DFT results

According to MACE-MPA-0+D3(BJ) (machine-learned potential), zinc lead oxide (ZnPb3O4) in P4mm, tetragonal has a cell volume per atom of 18 Å³ per atom.
According to PBE, hafnium chromium carbide (HfCr4C5) in R-3m, rhombohedral has a spin polarization P close to the Fermi level of 37.18 % and a highest spin moment of any atom of 1.940 μB.